Calculated properties

orthorhombic Ca<sub>3</sub>Pt<sub>2</sub>Ge<sub>3</sub> (calcium platinum germanide) in #63; r²SCAN; mean atomic volume 21.0 Å3/atom
monoclinic Hf-Ir-Pd compound Hf<sub>2</sub>IrPd in #12; r²SCAN; mean atomic volume 18.2 Å3/atom
Sr3IrIn3 in C2/m; r²SCAN; mean atomic volume 30.8 Å3/atom
YFeB2 in Pnma; r²SCAN; mean atomic volume 11.8 Å3/atom